Calculated properties

Compound & Space group & Case & Theory & Result \\
\hline
hexagonal Mo1 O4 W1 & P$\bar{6}$m2, no. 187 & +2% biaxial strain in the (0001) plane & PBE+D3(BJ) & energy relative to the unstrained cell 18.06 meV/atom; mean in-plane stress, positive in tension 12.44 GPa \\
tetragonal Al4 Sr1 & I4/mmm, no. 139 & +3% uniaxial strain along [001], other dimensions held & revPBE+D3(BJ) & energy relative to the unstrained cell 7.849 meV/atom; uniaxial stress, positive in tension 3.755 GPa \\
monoclinic Cd1 Mn1 Te2 & Cm, no. 8 & +1.5% uniaxial strain along [100] & SevenNet-l3i5 (machine-learned potential) & energy relative to the unstrained cell 0.729 meV/atom; uniaxial stress, positive in tension 0.466 GPa \\
rocksalt titanium nitride & - & +1.5% uniaxial strain along [001] & GFN1-xTB (tight binding) & energy relative to the unstrained cell 1.880 meV/atom; uniaxial stress, positive in tension 3.820 GPa \\